Formula; Symmetry; Case; Functional; Remark; Result
W₄Se₅O₃; Cm; -; r²SCAN+D3(BJ); -; electron effective mass m* 0.50 m₀
CuAsN2; Fdd2; I-4 order; Hartree-Fock; -; "energy at which optical absorption first reaches 10 per micrometre 10.13 eV; R(589 nm) 10.55 %; optical constant n at 589 nm 1.962; optical extinction coefficient at a wavelength of 589 nm 0.000; optical constant n at 193 nm 2.093; optical extinction coefficient at a wavelength of 193 nm 0.000"
Y2ScAlN4; Pmm2; -; DFT-PBEsol; doubtful: the gap is so narrow that the bands may be inverted; directionally averaged hole effective mass (harmonic mean) 0.349 m₀
HfIrFeB₂; I4̄m2; -; DFT-PBEsol; -; DOS within ~0.2 eV of E_F 0.603 states/eV per atom
CsCrTe₂; R3m; -; PBEsol+DMFT; -; "highest long-lived on-site d-electron moment in the paramagnetic (PM) phase 3.393 Bohr magnetons; maximum equal-time d-shell moment 3.589 Bohr magnetons"
Ti₆NbAl₅; P2/m; at 4 GPa; WC; -; calculated band-gap energy 0.0 eV
NiCuAl₄; C2/m; -; MACE-MPA-0 (machine-learned potential); -; E_form -0.2 eV/atom
ordered Pb₂SnS₁.₅Te₁.₅; P3m1; -; TASK; -; directionally averaged hole effective mass (harmonic mean) 0.201 m₀
La3Ni2S6; I4/mmm; +2.4% biaxial strain in the (001) plane; DFT-HSE06; -; calculated band-gap energy 0.0 eV
VCuSn₂; P4/mmm; -; DFT-HSE06; "not the ground state; doubtful"; calculated band-gap energy 0.0 eV
SrAu₂B₂; Fddd; on the lattice of SrIr2B2; DFT (LDA); -; DOS within ~0.2 eV of E_F 0.351 states/eV per atom
InAl7As7P; Cm; at 8 GPa; GLLB-SC; doubtful; electron effective mass m* 0.32 m₀